{"compound": "Al2O3/As-terminated In0.5Ga0.5As(001)", "system": "As atom (bonded to 1 Ga at 2.49 Å, 1 As at 2.50 Å and 1 In at 2.63 Å; 0.0 Å from the defect's centre; 1.0 Å into the In0.5Ga0.5As from the interface) at an As dangling bond (backed by one As, one Ga and one In) (charge -1; 1.0 Å into the In0.5Ga0.5As from the interface) in a stack", "method": "PBEsol ΔSCF on HSE06 geometries", "remark": "atoms' shifts narrowly missed their lab check; one small model of the interface; the alloy is an ordered stand-in", "As 3d binding energy shift with respect to the same atom without the defect [eV]": -1.04, "As 3d ΔBE, initial-state part (with defect minus without, same atom) [eV]": -0.84, "ΔE_B^final(As 3d), screening term only, vs. the same atom without the defect [eV]": -0.20}
{"compound": "zinc-blende GaAs", "system": "vacancy–hydrogen complex (V(As)–H(i)), charge 0, atom: As with 4 Ga at 2.41 to 2.49 Å, 4.0 Å from the defect", "method": "r2SCAN ΔSCF", "remark": "such values missed their lab check; one k-point can split like atoms by about 0.3 eV", "As 3d core-level shift relative to the perfect crystal [eV]": 0.19, "initial-state contribution to the As 3d core-level shift relative to the perfect crystal [eV]": 0.22, "ΔE_B(As 3d) due to final-state effects (vs. the pristine host) [eV]": -0.03}